First-principles data

HSE06 gives interstitial hydrogen near the interfaces of a Hf₀.₅Zr₀.₅O₂/SiO₂ bilayer dielectric on Si(001) (1.7 Å into amorphous SiO₂ from interface 2, the first SiO₂/Hf₀.₅Zr₀.₅O₂ interface, bonded to 1 O at charge +1 and to 2 Hf at charge -1) (remark: one site in one model) an integrated spin density in charge state 0 of 1 μB, an IAO partial charge on H (charge state 0) of 0.01 e and a largest local magnetic moment by Hirshfeld analysis, on H, charge state 0 of 0.67 μB. HSE06 predicts that near-interfacial V_O defect containing 2 added H atoms, a-HfO₂ on a-InGaZnO₄ (2.0 Å into the a-InGaZnO₄ from interface 2) (remark: one site in one model; the passivant doesn't stay bonded at the defect) has an integrated spin density in charge state +2 of 0.00 μB. HSE06 predicts that an O vacancy with 2 La in place of 2 Hf beside it near the interface of orthorhombic HfO2(100) on amorphous SiO2 (0.3 Å into the orthorhombic HfO2 from interface 1) (remark: one site in one model) has an integrated spin density in charge state +2 of 0.00 μB. HSE06 predicts that a regular Si atom (as a self-trapping site) near the interface of HfO2/SiO2 on Si(110) (0.2 Å into the amorphous HfO2 from interface 3, the second interface of SiO2 with HfO2, at a site bonded to 4 O) (remark: one site in one model) has an integrated spin density in charge state 0 of 0.00 μB. r2SCAN predicts that an extra Y atom in amorphous SiOₓ with x = 1.5 (charge +2, mean over cells' lowest sites) (remark: the glass is a bond-switching model; charge or spin leaves the guest in some cells) has a total magnetic moment of 1 μB. HSE06 gives an O vacancy near the amorphous Al₂O₃/β-Ga₂O₃(-201) interface (3-coordinated site (all Al) in amorphous Al₂O₃, 1.1 Å away from interface 1) (remark: one site in one model) an integrated spin density in charge state +2 of 0.00 μB and a minimum aluminum–aluminum separation across the vacancy in the +2 charge state of 3.40 Å. HSE06 gives Ga vacancy (V_Ga) near the heterojunction of pseudomorphic Al₀.₂₅Ga₀.₇₅N with GaN(0001) (4.2 Å from interface 1 toward the Al₀.₂₅Ga₀.₇₅N interior, Ga-face ((0001)) GaN abutting Al₀.₂₅Ga₀.₇₅N, 4 N neighbour shell) (remark: one site in one model; the defect moves or rebonds away from this site) an integrated spin density in charge state +3 of 0.00 μB and a minimum nitrogen–nitrogen separation across the vacancy in the +3 charge state of 1.26 Å. HSE06 predicts that C on Si's site with added H near the interface of nitrided SiO2 on the polar faces of 4H-SiC (3.2 Å into the 4H-SiC from interface 1, the Si face, (0001), of 4H-SiC against nitrided SiO2) (remark: one site in one model) has an integrated spin density in charge state -1 of 0.00 μB.